First-principles data

amorphous SiO2 of low density, reaction Si-O + HF → Si-F + H-O of one molecule with one Si-O bond, at one 1.62 Å bond picked as typical, with the attacked Si bonded to 4 O, and the leaving O to 2 Si at an angle of 129° to the bond, in the product | r²SCAN+rVV10 (remark: the glass is a bond-switching model) | Bader charge of the attacked Si: 3.27 e | Bader charge of the leaving O: -1.46 e | Bader charge of the molecule's F: -0.85 e | Bader charge of the transferred H: 0.67 e
low-k organosilicate glass (SiCOH) with a 2:3 CH3:Si ratio (Si27C18O45H54 supercell), reaction Si-CH3 + NH3 → Si-NH2 + CH4 of one molecule with one Si-CH3 bond, initial state with the molecule beside one typical 1.84 Å bond, which joins the target Si (neighbors: 3 O, 1 C) to the leaving C (neighbors: 3 H, 1 Si, angles to this bond 109°, 111° and 113°) | r²SCAN+rVV10 (remark: the glass is a bond-switching model) | Bader charge of the attacked Si: 3.15 e | Bader charge of the leaving C: -0.78 e | Bader charge of the molecule's N: -1.20 e | Bader charge of the transferred H: 0.42 e
hydrogenated amorphous silicon carbonitride (SiCN:H) with 39% H (modelled as Si36N22C28H54), reaction Si-C + NH3 → Si-NH2 + H-C of one molecule with one Si-C bond, at one 1.85 Å bond picked as typical, with the attacked Si bonded to 1 N and 3 C, and the leaving C to 1 H and 3 Si at angles of 104°, 111° and 116° to the bond, at the transition state | r²SCAN+rVV10 (remark: the glass is a bond-switching model) | Bader charge of the attacked Si: 2.89 e | Bader charge of the leaving C: -1.93 e | Bader charge of the molecule's N: -1.51 e | Bader charge of the transferred H: 0.48 e
amorphous organosilicate dielectric (SiCOH) with a CH2 bridge fraction of 0.25 (model composition Si32C16O48H32), reaction Si-O + HCl → Si-Cl + H-O of one molecule with one Si-O bond, final state, one site selected for a low TS, site geometry: d(Si–O) = 1.63 Å, ∠Si–O–Si = 134°, neighbors: 2 O + 2 C (attacked Si), 2 Si (leaving O) | r²SCAN+rVV10 (remark: the glass is a bond-switching model; the attacked bond doesn't fully break) | Bader charge of the attacked Si: 2.95 e | Bader charge of the leaving O: -1.51 e | Bader charge of the molecule's Cl: -0.76 e | Bader charge of the transferred H: 0.66 e
amorphous phase of Hf2Si2O5N2, reaction Si-N + NH3 → Si-NH2 + H-N of one molecule with one Si-N bond, at one 1.72 Å bond picked as typical, with the attacked Si bonded to 2 O and 2 N, and the leaving N to 3 Si at angles of 109° and 128° to the bond, in the product | r²SCAN+rVV10 (remark: a learned potential made the glass; other bonds change too; the attacked bond doesn't fully break) | Bader charge of the attacked Si: 3.16 e | Bader charge of the leaving N: -2.05 e | Bader charge of the molecule's N: -1.54 e | Bader charge of the transferred H: 0.47 e
non-crystalline SiC hydrogenated to 42 at.% H (cell formula Si40C44H60), reaction Si-C + HF → Si-F + H-C of one molecule with one Si-C bond, at one 1.9 Å bond picked for a low transition state, with the attacked Si bonded to 4 C, and the leaving C to 4 Si at angles of 86°, 121° and 122° to the bond, with the molecule beside it, before it reacts | r²SCAN+rVV10 (remark: the glass is a bond-switching model) | Bader charge of the attacked Si: 2.72 e | Bader charge of the leaving C: -2.68 e | Bader charge of the molecule's F: -0.80 e | Bader charge of the transferred H: 0.70 e
a-SiN:H ([H] = 20 at.%, cell composition Si44N62H26), reaction Si-H + H2S → Si-SH + H2 of one molecule with one Si-H bond, at one 1.47 Å bond picked as typical, with the attacked Si bonded to 1 H and 3 N, and the leaving H to 1 Si, before the molecule comes | r²SCAN+rVV10 (remark: the glass is a bond-switching model) | Bader charge of the attacked Si: 2.98 e | Bader charge of the leaving H: -0.67 e
amorphous SiOCN (hydrogen content 11 at.%, cell composition Si40O40N18C10H14), reaction Si-N + H2O → Si-OH + H-N of one molecule with one Si-N bond, at one 1.73 Å bond picked for a low transition state, with the attacked Si bonded to 2 O, 1 N and 1 C, and the leaving N to 3 Si at angles of 107° and 135° to the bond, at the transition state | r²SCAN+rVV10 (remark: the glass is a bond-switching model; the attacked bond doesn't fully break) | Bader charge of the attacked Si: 3.09 e | Bader charge of the leaving N: -2.03 e | Bader charge of the molecule's O: -1.42 e | Bader charge of the transferred H: 0.48 e
amorphous hydrogenated silicon with 10 at.% hydrogen content (simulated as H12Si108), reaction Si-H + H2 → Si-H + H2 of one molecule with one Si-H bond, at one 1.5 Å bond picked for a low product, with the attacked Si bonded to 1 H and 3 Si, and the leaving H to 1 Si, at the transition state | r²SCAN+rVV10 (remark: a learned potential made the glass; other bonds change too) | Bader charge of the attacked Si: 0.77 e | Bader charge of the leaving H: -0.48 e | Bader charge of the molecule's attacking H: -0.32 e | Bader charge of the transferred H: 0.06 e
amorphous SiOC (9 at.% C, no H, modeled as Si42C10O64), reaction Si-O + NH3 → Si-NH2 + H-O of one molecule with one Si-O bond, pre-reaction complex at a representative 1.61 Å Si–O bond, attacked Si coordinated by 4 O, leaving O by 2 Si at 122° to that bond | r²SCAN+rVV10 (remark: the glass is a bond-switching model) | Bader charge of the attacked Si: 3.25 e | Bader charge of the leaving O: -1.63 e | Bader charge of the molecule's N: -1.41 e | Bader charge of the transferred H: 0.48 e
amorphous phase of Si2N2O, reaction Si-O + HBr → Si-Br + H-O of one molecule with one Si-O bond, single representative site, Si-O length 1.63 Å, attacked Si coordination 2 O + 2 N, leaving O coordination 2 Si, Si-O-Si angle 135 deg, intact molecule beside the bond | r²SCAN+rVV10 (remark: a learned potential made the glass) | Bader charge of the attacked Si: 3.17 e | Bader charge of the leaving O: -1.64 e | Bader charge of the molecule's Br: -0.13 e | Bader charge of the transferred H: 0.12 e
OSG (SiCOH) with one methyl group per Si atom (modeled as Si22C22O33H66), reaction Si-CH3 + H2 → Si-H + CH4 of one molecule with one Si-CH3 bond, at one 1.85 Å bond picked for a low product, with the attacked Si bonded to 3 O and 1 C, and the leaving C to 3 H and 1 Si at angles of 110°, 110° and 113° to the bond, at the transition state | r²SCAN+rVV10 (remark: the glass is a bond-switching model; other bonds change too) | Bader charge of the attacked Si: 3.18 e | Bader charge of the leaving C: -0.48 e | Bader charge of the molecule's attacking H: -0.52 e | Bader charge of the transferred H: 0.12 e
non-crystalline SiOₓ of composition x = 1.75 (Si40O70 cell), reaction Si-O + NH3 → Si-NH2 + H-O of one molecule with one Si-O bond, at one 1.63 Å bond picked for a low product, with the attacked Si bonded to 4 O, and the leaving O to 2 Si at an angle of 139° to the bond, with the molecule beside it, before it reacts | r²SCAN+rVV10 (remark: the glass is a bond-switching model) | Bader charge of the attacked Si: 3.26 e | Bader charge of the leaving O: -1.64 e | Bader charge of the molecule's N: -1.20 e | Bader charge of the transferred H: 0.41 e
amorphous Si4O5N2, reaction Si-O + HF → Si-F + H-O of one molecule with one Si-O bond, at one 1.59 Å bond picked as typical, with the attacked Si bonded to 4 O, and the leaving O to 2 Si at an angle of 128° to the bond, with the molecule beside it, before it reacts | r²SCAN+rVV10 (remark: a learned potential made the glass) | Bader charge of the attacked Si: 3.27 e | Bader charge of the leaving O: -1.64 e | Bader charge of the molecule's F: -0.79 e | Bader charge of the transferred H: 0.74 e
fluorosilicate glass (SiOF) with 7% F (modelled as Si36F8O68), reaction Si-O + HF → Si-F + H-O of one molecule with one Si-O bond, at one 1.63 Å bond picked as typical, with the attacked Si bonded to 4 O, and the leaving O to 2 Si at an angle of 130° to the bond, with the molecule beside it, before it reacts | r²SCAN+rVV10 (remark: the glass is a bond-switching model) | Bader charge of the attacked Si: 3.27 e | Bader charge of the leaving O: -1.62 e | Bader charge of the molecule's F: -0.80 e | Bader charge of the transferred H: 0.74 e
OSG (SiCOH) with one methyl group per three Si atoms (modeled as Si30C10O55H30), reaction Si-O + NH3 → Si-NH2 + H-O of one molecule with one Si-O bond, at one 1.63 Å bond picked for a low product, with the attacked Si bonded to 3 O and 1 C, and the leaving O to 2 Si at an angle of 151° to the bond, in the product | r²SCAN+rVV10 (remark: the glass is a bond-switching model) | Bader charge of the attacked Si: 3.11 e | Bader charge of the leaving O: -1.50 e | Bader charge of the molecule's N: -1.63 e | Bader charge of the transferred H: 0.65 e